Simulation summary

amorphous In-Ga-Zn oxide (In:Ga:Zn = 2:3:1), O atom (bonded to 1 In, 1 Ga and 1 Zn; 3.71 Å from the defect) at an O vacancy (charge +2; the missing O was bonded to 1 In and 2 Ga; nearest metals In at 1.9 Å, Ga at 2.5 Å, Ga at 2.6 Å, Ga at 3.0 Å and Ga at 3.3 Å) by r²SCAN (remark: not checked against measurements; a learned potential made the glass; without the cell's charged background, about 0.2 eV higher per unit of positive charge; with the core hole its sign may differ) => O 1s binding energy shift without final-state effects, relative to the O average in the defect-free film 0.35 eV, initial-state oxygen 1s core-electron binding energy minus that of the same atom without the defect 0.09 eV
amorphous gallium-zinc oxide (5:1 Ga:Zn), O atom (bonded to 3 Ga; 2.50 Å from the defect) at interstitial H (charge -1; as H on metal; nearest metals Ga at 1.6 Å, Ga at 2.3 Å, Ga at 2.6 Å, Ga at 3.0 Å and Ga at 3.2 Å) by r²SCAN (remark: not checked against measurements; a learned potential made the glass; usually not the lowest form at this charge; without the cell's charged background, about 0.2 eV higher per unit of positive charge; with the core hole its sign may differ) => O 1s binding energy shift without final-state effects, relative to the O average in the defect-free film 0.18 eV, initial-state oxygen 1s core-electron binding energy minus that of the same atom without the defect -0.06 eV
amorphous indium-zinc oxide (5:1 In:Zn), O atom (bonded to 3 In and 1 Zn; 3.34 Å from the defect) at interstitial H (charge -1; as a hydroxyl; nearest metals Zn at 2.5 Å, In at 2.6 Å, In at 2.6 Å, In at 2.7 Å and In at 3.1 Å) by r²SCAN (remark: not checked against measurements; a learned potential made the glass; it may ionize in a larger cell; metals trap two of the electrons, and in HSE06 such forms are almost never as stable as charge +1; includes a lasting rearrangement of the glass; without the cell's charged background, about 0.2 eV higher per unit of positive charge; with the core hole its sign may differ) => O 1s binding energy shift without final-state effects, relative to the O average in the defect-free film 0.38 eV, initial-state oxygen 1s core-electron binding energy minus that of the same atom without the defect 0.17 eV
InGaZnO<sub>4</sub> quenched into the amorphous state at 3 K ps⁻¹, O atom (bonded to 2 In and 1 Zn; 2.94 Å from the defect) at an O vacancy with one H 2.4 Å away (charge -1; as H on metal; the missing O was bonded to 2 Ga and 1 Zn; the metals nearest to the vacant site are Zn at 1.4 Å, Ga at 1.4 Å, Ga at 2.0 Å, Zn at 3.4 Å and Zn at 3.7 Å) by r²SCAN (remark: not checked against measurements; a learned potential made the glass; it may ionize in a larger cell; metals trap two of the electrons, and in HSE06 such forms are almost never as stable as charge +1; without the cell's charged background, about 0.2 eV higher per unit of positive charge; with the core hole its sign may differ) => O 1s binding energy shift without final-state effects, relative to the O average in the defect-free film -0.53 eV, initial-state oxygen 1s core-electron binding energy minus that of the same atom without the defect 0.07 eV
amorphous gallium-zinc oxide (2:1 Ga:Zn), O atom (bonded to 2 Ga and 1 Zn; 3.33 Å from the defect) at interstitial H (charge -1; as H on metal; nearest metals Ga at 1.6 Å, Zn at 1.8 Å, Ga at 3.0 Å, Ga at 3.1 Å and Ga at 3.2 Å) by r²SCAN (remark: not checked against measurements; a learned potential made the glass; usually not the lowest form at this charge; includes a lasting rearrangement of the glass; without the cell's charged background, about 0.2 eV higher per unit of positive charge; with the core hole its sign may differ) => O 1s binding energy shift without final-state effects, relative to the O average in the defect-free film 0.19 eV, initial-state oxygen 1s core-electron binding energy minus that of the same atom without the defect 0.35 eV
amorphous In-Zn oxide (In:Zn = 1:5), O atom (bonded to 4 Zn; 3.49 Å from the defect) at an O vacancy (charge 0; the missing O was bonded to 1 In and 3 Zn; nearest metals Zn at 1.5 Å, Zn at 2.0 Å, Zn at 2.4 Å, In at 2.5 Å and Zn at 3.1 Å) by r²SCAN (remark: not checked against measurements; a learned potential made the glass; with the core hole its sign may differ) => O 1s binding energy shift without final-state effects, relative to the O average in the defect-free film -0.56 eV, initial-state oxygen 1s core-electron binding energy minus that of the same atom without the defect 0.07 eV
amorphous indium-gallium oxide (1:5 In:Ga), O atom (bonded to 1 In and 2 Ga; to 1 In and 3 Ga without the defect; 2.46 Å from the defect) at an O vacancy (charge +2; the missing O was bonded to 1 In and 2 Ga; nearest metals Ga at 2.5 Å, In at 2.7 Å, In at 3.4 Å, Ga at 3.6 Å and Ga at 3.7 Å) by r²SCAN (remark: not checked against measurements; a learned potential made the glass; includes a lasting rearrangement of the glass; without the cell's charged background, about 0.2 eV higher per unit of positive charge; with the core hole its sign may differ) => O 1s binding energy shift without final-state effects, relative to the O average in the defect-free film 0.63 eV, initial-state oxygen 1s core-electron binding energy minus that of the same atom without the defect 0.40 eV
amorphous gallium-zinc oxide (1:2 Ga:Zn), O atom (bonded to 1 Ga and 3 Zn; 2.94 Å from the defect) at an O vacancy holding two H (charge +2; as one H on metal and a hydroxyl; the missing O was bonded to 1 Ga and 3 Zn; nearest metals Zn at 1.7 Å, Zn at 2.0 Å, Zn at 2.9 Å, Ga at 3.0 Å and Zn at 3.1 Å) by r²SCAN (remark: not checked against measurements; a learned potential made the glass; includes a lasting rearrangement of the glass; without the cell's charged background, about 0.2 eV higher per unit of positive charge; with the core hole its sign may differ) => O 1s binding energy shift without final-state effects, relative to the O average in the defect-free film 0.43 eV, initial-state oxygen 1s core-electron binding energy minus that of the same atom without the defect 0.29 eV
amorphous mixed oxide of indium, gallium and zinc in the atomic proportions 3:2:1, O atom (bonded to 1 In and 2 Ga; 2.91 Å from the defect) at interstitial H (charge -1; as a hydroxyl; nearest metals In at 2.6 Å, Zn at 2.6 Å, In at 2.7 Å, Ga at 2.8 Å and Ga at 3.0 Å) by r²SCAN (remark: not checked against measurements; a learned potential made the glass; it may ionize in a larger cell; metals trap two of the electrons, and in HSE06 such forms are almost never as stable as charge +1; without the cell's charged background, about 0.2 eV higher per unit of positive charge; with the core hole its sign may differ) => O 1s binding energy shift without final-state effects, relative to the O average in the defect-free film 0.22 eV, initial-state oxygen 1s core-electron binding energy minus that of the same atom without the defect 0.06 eV
Ga<sub>2</sub>O<sub>3</sub> with an amorphous structure, O atom (bonded to 3 Ga; 3.54 Å from the defect) at interstitial H (charge +1; as a hydroxyl; nearest metals Ga at 2.3 Å, Ga at 2.4 Å, Ga at 2.4 Å, Ga at 2.5 Å and Ga at 2.9 Å) by r²SCAN (remark: not checked against measurements; a learned potential made the glass; without the cell's charged background, about 0.2 eV higher per unit of positive charge; with the core hole its sign may differ) => O 1s binding energy shift without final-state effects, relative to the O average in the defect-free film 0.72 eV, initial-state oxygen 1s core-electron binding energy minus that of the same atom without the defect 0.07 eV
amorphous indium-gallium oxide (1:2 In:Ga), O atom (neighbours Ga at 1.92 Å (which has 4 O), Ga at 1.95 Å (4 O), Ga at 2.03 Å (5 O), In at 2.59 Å (6 O); 3.77 Å from the defect) at interstitial H (charge -1; as H on metal; nearest metals Ga at 1.5 Å, In at 2.7 Å, Ga at 2.8 Å, Ga at 3.5 Å and Ga at 3.6 Å) by r²SCAN (remark: not checked against measurements; a learned potential made the glass; usually not the lowest form at this charge; includes a lasting rearrangement of the glass; without the cell's charged background, about 0.2 eV higher per unit of positive charge; with the core hole its sign may differ) => O 1s binding energy shift without final-state effects, relative to the O average in the defect-free film 1.05 eV, initial-state oxygen 1s core-electron binding energy minus that of the same atom without the defect 0.32 eV
In<sub>2</sub>O<sub>3</sub> with an amorphous structure, O atom (bonded to 3 In; 1.63 Å from the defect) at an O vacancy (charge +2; the missing O was bonded to 3 In; nearest metals In at 2.2 Å, In at 2.3 Å, In at 2.4 Å, In at 3.1 Å and In at 3.2 Å) by r²SCAN (remark: not checked against measurements; a learned potential made the glass; without the cell's charged background, about 0.2 eV higher per unit of positive charge; with the core hole its sign may differ) => O 1s binding energy shift without final-state effects, relative to the O average in the defect-free film -0.23 eV, initial-state oxygen 1s core-electron binding energy minus that of the same atom without the defect 0.40 eV
amorphous mixed oxide of indium, gallium and zinc in the atomic proportions 3:1:2, O atom (bonded to 3 In and 1 Ga; 3.52 Å from the defect) at interstitial H (charge -1; as H on metal; nearest metals Zn at 1.7 Å, In at 1.9 Å, In at 2.2 Å, In at 2.8 Å and In at 3.2 Å) by r²SCAN (remark: not checked against measurements; a learned potential made the glass; usually not the lowest form at this charge; without the cell's charged background, about 0.2 eV higher per unit of positive charge; with the core hole its sign may differ) => O 1s binding energy shift without final-state effects, relative to the O average in the defect-free film -0.28 eV, initial-state oxygen 1s core-electron binding energy minus that of the same atom without the defect -0.01 eV
amorphous In-Ga oxide (In:Ga = 2:1), O atom (bonded to 2 In and 2 Ga; 3.51 Å from the defect) at an O vacancy (charge 0; the missing O was bonded to 4 In; nearest metals In at 1.8 Å, In at 1.9 Å, In at 2.4 Å, In at 2.5 Å and Ga at 3.5 Å) by r²SCAN (remark: not checked against measurements; a learned potential made the glass; with the core hole its sign may differ) => O 1s binding energy shift without final-state effects, relative to the O average in the defect-free film 0.33 eV, initial-state oxygen 1s core-electron binding energy minus that of the same atom without the defect -0.20 eV
amorphous mixed oxide of indium, gallium and zinc in the atomic proportions 1:2:1, O atom (bonded to 3 Ga; 2.66 Å from the defect) at an O vacancy (charge 0; the missing O was bonded to 1 In, 1 Ga and 1 Zn; nearest metals Ga at 1.6 Å, Zn at 1.8 Å, In at 2.5 Å, Zn at 3.2 Å and Ga at 3.3 Å) by r²SCAN (remark: not checked against measurements; a learned potential made the glass; with the core hole its sign may differ) => O 1s binding energy shift without final-state effects, relative to the O average in the defect-free film 0.42 eV, initial-state oxygen 1s core-electron binding energy minus that of the same atom without the defect -0.23 eV
amorphous indium-zinc oxide (2:1 In:Zn), O atom (neighbours Zn at 2.06 Å (which has 4 O), In at 2.14 Å (6 O), In at 2.28 Å (6 O), In at 2.28 Å (6 O); 2.49 Å from the defect) at interstitial H (charge -1; as H on metal; nearest metals Zn at 1.7 Å, In at 1.9 Å, In at 2.7 Å, In at 3.1 Å and In at 3.2 Å) by r²SCAN (remark: not checked against measurements; a learned potential made the glass; usually not the lowest form at this charge; without the cell's charged background, about 0.2 eV higher per unit of positive charge; with the core hole its sign may differ) => O 1s binding energy shift without final-state effects, relative to the O average in the defect-free film -0.51 eV, initial-state oxygen 1s core-electron binding energy minus that of the same atom without the defect -0.38 eV